DFT results

Formula & Space group & Functional & Result & lab value \\
\hline
AlAs (aluminium arsenide) & - & r²SCAN0 & lattice constant a 5.657 Å & a = 5.66 Å (298 K) \\
tetragonal EuWO4 (europium(II) tungstate) & I41/a & B3LYP & spin moment of Eu 6.80 μB; spin moment of W 0.01 μB & - \\
LiGaS2 & Pna21 & LAK & formation energy -1.25 eV/atom & - \\
V2GeC MAX phase & - & vdW-DF2 & elastic constant C33 217 GPa; elastic constant C44 108 GPa; elastic constant C66 68.9 GPa & - \\